Calculated properties

Sc3MnAl3Si2 in #189, (Al_Mn + Mn_Al) defect complex, charge: 0; r²SCAN; energy to exchange two nearby atoms 0.97 eV
ordered InAs0.75P0.25 in #25, (As_In + In_As) defect complex, charge: 0; r2SCAN+rVV10; energy to exchange two nearby atoms 2.90 eV
MnNiP in #189, (Mn_Ni + Ni_Mn) defect complex, charge: 0; r²SCAN; energy to exchange two nearby atoms 0.98 eV
ordered Mg0.5Hg0.25Cd0.25S in #121, (Cd_Hg + Hg_Cd) defect complex, charge: 0; r²SCAN; energy to exchange two nearby atoms 0.00 eV